Calculated properties

O_i point defect near the interface of a-Al$_2$O$_3$ on a-InGaZn$_4$O$_7$ (in a-InGaZn$_4$O$_7$, 6.7 Å from interface 1, bonded to 2 O when q = +2 and to 1 Ga + 1 In + 2 Zn when q = -2) was studied in HISS (remark: one site in one model; shallow levels aren't counted), where its stable charge with the Fermi level at the VBM of amorphous InGaZn4O7 equals 2 e and its stable charge with the Fermi level at the CBM of amorphous InGaZn4O7 equals -2 e.

N_O near the a-HfO$_2$/a-InGaZn$_4$O$_7$ interface (site with 1 Ga and 2 Zn neighbors in amorphous InGaZn$_4$O$_7$, 4.0 Å away from interface 2) was studied in r²SCAN (remark: one site in one model; shallow levels aren't counted; includes a wider rearrangement of the stack; a more oxidized form may be more stable), where its stable charge with the Fermi level at the VBM of amorphous InGaZn4O7 equals 5 e and its stable charge with the Fermi level at the CBM of amorphous InGaZn4O7 equals -1 e.